{"compound": "Zn₂Si₂PSb₂As", "space_group": "C2", "method": "CHGNet 0.3.0+D3(BJ) (machine-learned potential)", "atomic volume [A^3/atom]": 23.3}
{"compound": "Pd2B", "space_group": "Pnnm", "system": "+2.25% biaxial strain in the (001) plane", "method": "AM05", "calculated band-gap energy [eV]": 0.00}
{"compound": "Ni9Cd3CN2", "space_group": "P-3m1", "method": "PBEsol", "atomic volume [A^3/atom]": 11.0}
{"compound": "HfFeNaTe₄", "space_group": "Cm", "method": "SevenNet-0 (machine-learned potential)", "atomic volume [A^3/atom]": 28.0}
{"compound": "SnSi₄", "space_group": "Imm2", "method": "GFN1-xTB (tight binding)", "atomic volume [A^3/atom]": 23.6}
{"compound": "Mg2Zn3Se3Te2", "space_group": "R3m", "system": "at 1 GPa", "method": "MACE-MPA-0 (machine-learned potential)", "atomic volume [A^3/atom]": 27.2}
{"compound": "UCo6Ge6", "space_group": "P6/mmm", "method": "PBEsol", "spin polarization around the Fermi energy [%]": 29.11, "largest atomic spin magnetic moment [μ_B]": 1.544}
{"compound": "lanthanum lutetium oxide", "space_group": "P3m1", "method": "MACE-MPA-0 (machine-learned potential)", "remark": "without LO-TO splitting", "highest Γ-point phonon frequency [1/cm]": 504}